DFT results

* amorphous In-Ga-Zn oxide (In:Ga:Zn = 2:1:1), O atom (bonded to 2 Ga and 2 Zn; 2.73 Å from the defect) at an O vacancy (charge +2; the missing O was bonded to 2 Ga and 1 Zn; nearest metals Zn at 2.0 Å, Ga at 2.2 Å, Ga at 2.3 Å, Ga at 2.5 Å and Ga at 3.3 Å): LAK on r2SCAN geometries (remark: such values missed their lab check; a learned potential made the glass) ¹⁷O quadrupole coupling constant (C_Q) 2.99 MHz